compound, symmetry, theory, result
LaRuRhAs2, "I-4m2, tetragonal", PBEsol, lowest optical phonon at the zone centre (negative if imaginary) 94.01 cm⁻¹
Lu2S2Te, P-3m1, r²SCAN, formation energy -2.0 eV per atom